{"formula": "Ag2Cr2SiS6", "sg": "C2/m", "case": "(010) surface, thickness t = 10.2 Å", "xc": "HSE", "remark": "not the ground state", "theoretical band gap [eV]": 1.66}
{"formula": "Fe2Ir4Pt3", "sg": "C2/m", "xc": "TM", "remark": "not the ground state", "net moment [μB/atom]": 0.69}
{"formula": "Ti3TaGa2N2", "sg": "P3m1", "case": "Fe substituting for Ga (next to 6 Ga and 6 Ti), 1 in 8", "xc": "MACE-MPA-0 (machine-learned potential)", "substitution energy [eV]": 1.37}
{"formula": "wolframite indium niobate", "case": "(001) surface, thickness t = 7.7 Å", "xc": "r²SCAN", "remark": "doubtful: it includes the strain energy of another functional's geometry", "surface energy [J/m2]": 1.43}